Formula; Symmetry; Functional; Magnetic moment [μB/atom]
MgCoPt2; P4/mmm; r2SCAN meta-GGA; 0.00
Li2CdSiTe3Se; Cm; HSE06+D3; 0.00
MgSc2Se4; R3m; r²SCAN+rVV10; 0.00
Ca2Al2O5; Pbam; r2SCAN meta-GGA; 0.00
CrCo4GeB2; I4/mcm; r2SCAN meta-GGA; 0.00
wurtzite-stannite Cu2ZnGeS4; Pmn21; r2SCAN meta-GGA; 0.00
LiAg3Ti2O6; C2/m; vdW-DF-cx; 0.00
Rb3Ga6Ge7As4; F-43m; r²SCAN+rVV10; 0.00
GaSb; -; r2SCAN meta-GGA; 0.00
ScGeSe3; Cmc21; r²SCAN+D4; 0.00
Ni6Mo2Sb2O17; P-1; r²SCAN+U+rVV10; 0.00
BaZnSbF; P4/nmm; r²SCAN+rVV10; 0.00